Simulation summary

According to PBEsol, CaNi2Ga2 (I4/mmm) has an average DOS within approximately ±0.4 eV of the Fermi level of 0.600 states/eV per atom. At the PBEsol level, GaRhYCa (Amm2, #38) shows a compression modulus of 64 GPa. According to PET-MAD-S 1.6 (machine-learned potential), nitrogen on the boron site (NB) in AlB2-type MoB$_{2}$ (1/16 substitution) has a substitutional energy of 1.7 eV. According to PBEsol, copper on the iron site (CuFe) in FeScSi (P4/nmm, #129) (1/8 substitution) has a substitutional energy of 0.5 eV.